Task: estimate the r2SCAN result for SiGeO<sub>4</sub> (space group P2<sub>1</sub>/c) (on the lattice of TiGeO4).
Answer: m<sub>e</sub>* 0.25 m₀

Q: What does AM05 give for KNbO<sub>3</sub> (space group Amm2) (at 7.5 GPa)?
A: The m<sub>e</sub>* is 0.42 m₀.

Task: estimate the LDA result for monoclinic CaGe<sub>2</sub>O<sub>5</sub> (at 16 GPa).
Answer: m<sub>e</sub>* 0.37 m₀

Task: estimate the r2SCAN result for Mg<sub>4</sub>Nb<sub>2</sub>O<sub>9</sub> (space group P3) (remark: doubtful).
Answer: m<sub>e</sub>* 5.32 m₀